Calculated properties

## D023 MnPd3 (I4/mmm)
DFT-r2SCAN results
net spin moment: 0.0 Bohr magnetons per atom